{"formula": "TiNb3", "sg": "Cmcm", "xc": "r²SCAN", "volume [Å^3/atom]": 17.8}
{"formula": "Bi2PtSe2S3", "sg": "P-3m1", "xc": "r2SCAN+D4", "volume [Å^3/atom]": 24.4}